Simulation summary

Within MS-PBEl, Mg1 Se1 Te2 Zn2 in P3m1 (uniaxially strained by +2.4% along [0001]) is found to have a cell volume per atom of 28.9 Å³/atom.

Within DFT-PBEsol, C4 Hf2 Si1 Ti1 in P3m1 (at 8 GPa) is found to have a cell volume per atom of 13.1 Å³/atom.

Within PET-MAD-S 1.6 (machine-learned potential), InAlN2 in P3m1 (+1.5% uniaxial strain along [0001]) is found to have a cell volume per atom of 13.0 Å³/atom.

Mg2AsPSe6 in R3 was studied in rVV10, where its cell volume per atom equals 25.0 Å³/atom.

In2 Ni3 Sn1 in R32 was studied in DFT-PBEsol, where its cell volume per atom equals 16.9 Å³/atom.

Al1 Pt6 Sc1 in P4/mmm was studied in r2SCAN+SOC, where its cell volume per atom equals 15.2 Å³/atom.

Ti1 Zn1 in P4/mmm was studied in SevenNet-l3i5 (machine-learned potential) (remark: doubtful: it relaxed to a cell whose proportions differ from the given one's by over 8%), where its cell volume per atom equals 15.5 Å³/atom.

Within rVV10, Hf1 Pt1 S1 Se3 in P3m1 is found to have a cell volume per atom of 23.6 Å³/atom.

Pd1 Ru1 Sc2 in Fm$\bar{3}$m was studied in DFT-PBEsol, where its cell volume per atom equals 16.5 Å³/atom.

In3AlP4 in Pmm2 was studied in HISS, where its cell volume per atom equals 23.8 Å³/atom.

Within PET-MAD-S 1.6+D3(BJ) (machine-learned potential), Cd1 N2 Si1 in I$\bar{4}$2d (-2.4% (001) biaxial strain) is found to have a cell volume per atom of 11.5 Å³/atom.

Within DFT-PBEsol, TaNb2N3 in P63mc is found to have a cell volume per atom of 12.8 Å³/atom.

Cu2STe in I-42d was studied in DFT (LDA) (remark: doubtful: it relaxed to a cell whose proportions differ from the given one's by over 8%), where its cell volume per atom equals 19.7 Å³/atom.

Within DFT (LDA), K2 Na1 O4 P1 in I$\bar{4}$ is found to have a cell volume per atom of 14.5 Å³/atom.

Al1 Ba2 Zn1 in P4/mmm was studied in DFT-HSE06, where its cell volume per atom equals 35.6 Å³/atom.

Within SCAN+rVV10, ordered Cd$_{0.25}$Hg$_{0.75}$S in R3m (at 0.5 GPa) is found to have a cell volume per atom of 25.2 Å³/atom.